Computed values

bare tungsten (110) facet, etch step HCl(g) → Cl (on 3 W) + H (on 3 W) (HCl breaking its H-Cl bond), 1.13 nm^2 surface supercell / rev-vdW-DF2//r2SCAN+rVV10 (remark: not checked against measurements) / ΔE from the separated reactants to the product -2.68 eV
reaction TaH(Cp)* → TaH* + (Cp)* on Si-terminated TaSi2(10-12) / optB88-vdW//rev-vdW-DF2 (remark: this method puts whole depositions too far uphill; the surface itself rearranges) / reaction energy relative to isolated adsorbed species, without coadsorbate interactions 2.32 eV